DFT results

| compound | space group | case | theory | remark | result |
|---|---|---|---|---|---|
| O vacancy holding one H in amorphous Ga-Zn oxide (Ga:Zn = 2:1) | - | Ga-bound H in charge state 0, bond length 1.58 Å, min. H···O separation 2.79 Å | r2SCAN | a learned potential made the glass | QTAIM charge of H -0.45 e |
| Ni-Al compound Ni2Al3 | P-3m1, no. 164 | H bound to the Al vacancy, energetically most favorable Al site, H adjacent to 1 Ni | r2SCAN | - | QTAIM atomic charge q(H) -0.37 e; volume of the H atom's Bader basin 6.8 Å³ |
| single hydrogen atom at an oxygen vacancy site in amorphous In-Ga-Zn oxide, cation ratio In:Ga:Zn = 2:1:1 | - | charge state 0, H bonded to Ga (1.73 Å) and In (1.91 Å), closest O 2.58 Å away from H | r2SCAN | a learned potential made the glass | QTAIM charge of H -0.42 e |
| niobium carbide NbC | Fm-3m, no. 225 | hydrogen interstitial migration, H surrounded by 4 C and 3 Nb at the rate-determining saddle point for three-dimensional diffusion | r2SCAN | - | QTAIM atomic charge q(H) -0.28 e; volume of the H atom's Bader basin 2.8 Å³ |
| single hydrogen atom at an oxygen vacancy site in amorphous In-Ga-Zn oxide, cation ratio In:Ga:Zn = 1:1:2 | - | defect of charge 0, H–Zn/In/In bond distances 1.80/1.87/2.38 Å, distance from H to the closest O atom 2.63 Å | r2SCAN | a learned potential made the glass | QTAIM charge of H -0.43 e |
| V_O–H complex with a single H in low-density a-InGaZnO4 (density 5.53 g/cm³) | - | defect charge 0, H bridging two Zn at 1.75 and 1.77 Å, H to nearest O 2.56 Å | r2SCAN | a learned potential made the glass | QTAIM charge of H -0.45 e |
| iridium oxide IrO2 | P42/mnm, no. 136 | hydrogen interstitial migration, at the highest-energy saddle point for 3D diffusion, H coordinated by 1 O | r2SCAN | - | QTAIM atomic charge q(H) 0.56 e; volume of the H atom's Bader basin 1.4 Å³ |
| interstitial H in amorphous In-Zn-O with an In/Zn atomic ratio of 1/2 | - | defect charge 0, H bridging two Zn at 1.76 and 1.78 Å, H to nearest O 2.35 Å | r2SCAN | a learned potential made the glass | QTAIM charge of H -0.21 e |
| single H atom inserted into amorphous Mo2C | - | single cell, lowest-energy site, Mo neighbors at 1.81, 1.88 and 2.00 Å | r2SCAN | a learned potential made the glass | Bader charge QB of hydrogen -0.39 e; approximate partial volume of H 2.8 Å³; displacement of the most displaced host atom (Mo) 0.21 Å |
| single hydrogen atom at an oxygen vacancy site in amorphous In-Ga-Zn oxide, cation ratio In:Ga:Zn = 3:1:2 | - | defect charge 0, H bridging two In at 1.89 and 1.91 Å, H to nearest O 2.33 Å | r2SCAN | a learned potential made the glass | QTAIM charge of H -0.41 e |
| O vacancy holding one H in amorphous In-Ga oxide (In:Ga = 1:1) | - | defect of charge 0, H–Ga/In/In bond distances 1.63/2.14/2.43 Å, distance from H to the closest O atom 2.57 Å | r2SCAN | a learned potential made the glass | QTAIM charge of H -0.44 e |
| Ru | P63/mmc | cleavage through a sheet of interstitial H in the (0001) plane, 15.79 H per nm² or 1 per primitive cell of the plane, neutral cell, cut between atomic planes 2.13 Å apart, with H on the relaxed surface after cleaving | r2SCAN | - | QTAIM atomic charge q(H) -0.24 e; nearest H–Ru separation 1.874 Å; signed perpendicular distance Δz of H above the outermost atom of the host 1.04 Å |
| O vacancy holding one H in amorphous In-Ga oxide (In:Ga = 1:5) | - | Ga-bound H in charge state 0, bond length 1.61 Å, min. H···O separation 2.71 Å | r2SCAN | a learned potential made the glass | QTAIM charge of H -0.47 e |
| single H atom inserted into amorphous Ti35Al15N50 | - | in one cell, at the highest saddle of the easiest endless path, with nearby atoms Ti 1.73, Ti 1.84, N 2.23 Å away | r2SCAN | a learned potential made the glass | Bader charge QB of hydrogen -0.64 e; approximate partial volume of H 3.4 Å³; change in the cell's magnetic moment on adding H 0.21 μB; displacement of the most displaced host atom (N) 1.41 Å |
| single hydrogen atom at an oxygen vacancy site in amorphous In-Ga-Zn oxide, cation ratio In:Ga:Zn = 2:1:2 | - | charge state 0, H bonded to Ga (1.61 Å) and Zn (1.86 Å), closest O 2.65 Å away from H | r2SCAN | a learned potential made the glass | QTAIM charge of H -0.45 e |
| single hydrogen atom at an oxygen vacancy site in amorphous In-Ga-Zn oxide, cation ratio In:Ga:Zn = 4:2:3 | - | defect charge 0, H bridging two Zn at 1.68 and 1.70 Å, H to nearest O 2.69 Å | r2SCAN | a learned potential made the glass | QTAIM charge of H -0.46 e |
| an O vacancy holding one H in amorphous In-Ga-Zn oxide (In:Ga:Zn = 1:1:4) | - | charge 0, with H bonded to Zn at 1.60 Å, Zn at 1.89 Å, and 2.78 Å from the nearest O | r2SCAN | a learned potential made the glass | QTAIM charge of H -0.41 e |
| an O vacancy holding one H in amorphous In-Ga-Zn oxide (In:Ga:Zn = 2:3:1) | - | charge 0, with H bonded to Ga at 1.54 Å, and 2.64 Å from the nearest O | r2SCAN | a learned potential made the glass | QTAIM charge of H -0.34 e |
| Pt | Fm-3m, no. 225 | interstitial hydrogen, ground-state configuration, H adjacent to 4 Pt | r2SCAN | run without spin, though r2SCAN would give the crystal moments | QTAIM atomic charge q(H) -0.03 e; volume of the H atom's Bader basin 2.1 Å³ |
| O vacancy holding one H in amorphous Ga-Zn oxide (Ga:Zn = 1:1) | - | Ga-bound H in charge state 0, bond length 1.56 Å, min. H···O separation 2.40 Å | r2SCAN | a learned potential made the glass | QTAIM charge of H -0.40 e |
| InAs | F-43m | interstitial H at the antiphase boundary on (110), after sliding sideways from the ideal structure, charge +1 | r2SCAN | - | net atomic charge of H from Bader analysis, lowest-energy site in the fault -0.44 e; dNN(H), lowest-energy fault site 1.844 Å; Bader charge on H in the bulk-like region far from the fault -0.32 e; shortest bond length of H in the bulk-like region away from the fault 1.534 Å |
| interstitial H in amorphous Ga-Zn-O with an Ga/Zn atomic ratio of 5/1 | - | charge state 0, H bonded to Zn (1.93 Å) and Ga (2.16 Å), closest O 2.29 Å away from H | r2SCAN | a learned potential made the glass | QTAIM charge of H -0.07 e |
| tantalum nitride TaN | P-62m, no. 189 | interstitial hydrogen, energetically preferred site, H with 4 Ta and 6 N neighbors | r2SCAN | - | QTAIM atomic charge q(H) -0.51 e; volume of the H atom's Bader basin 4.1 Å³ |
| Cu | Fm-3m | cleavage through a sheet of interstitial H in the (111) plane, 4.52 H per nm² or 1 per 4 primitive cells of the plane, neutral cell, cut between atomic planes 2.06 Å apart, with H on the relaxed surface after cleaving | r2SCAN | - | QTAIM atomic charge q(H) -0.29 e; nearest H–Cu separation 1.719 Å; signed perpendicular distance Δz of H above the outermost atom of the host 0.91 Å |
| Ni2Si | Pnma | H migration by the interstitial mechanism, at the highest saddle for diffusion along [010], H next to 2 Ni and 1 Si | r2SCAN | - | QTAIM atomic charge q(H) -0.28 e; volume of the H atom's Bader basin 3.0 Å³ |
| Al | Fm-3m | cleavage through a sheet of interstitial H in the (111) plane, 7.26 H per nm² or 1 per 2 primitive cells of the plane, neutral cell, cut between atomic planes 2.30 Å apart, with H in the crystal before cleaving | r2SCAN | - | QTAIM atomic charge q(H) -1.22 e; nearest H–Al separation 1.838 Å; elongation along the sheet normal 0.19 Å |
| MoP | P-6m2 | H trapped at a vacancy of P, H next to 3 Mo and 1 P | r2SCAN | - | QTAIM atomic charge q(H) -0.38 e; volume of the H atom's Bader basin 5.5 Å³ |